Calculated properties

In₄GaAl₂N₇ in Cm was studied in AM05, where its computed max. energy gap near EF equals 0.658 eV and its computed electronic gap between occupied and empty levels equals 0.658 eV.
Within PBEsol, a neutral Co vacancy (site 1 of 4) in TaNbW2Co8 in P3m1 (36-atom cell, from the pure elements) (remark: doubtful: the cells may be in different spin or electronic states, so their differences needn't come from the stated change) is found to have a formation energy of 2.28 eV.